DFT-r2SCAN predicts that VFeAs2 (Pmn21) has a ΔE vs. competing phases of 26 meV/atom and a N(EF) of 0.25 per eV per atom. DFT-r2SCAN predicts that Ba2Rh3In (R-3m) has a ΔE vs. competing phases of 9 meV/atom and a N(EF) of 0.39 per eV per atom.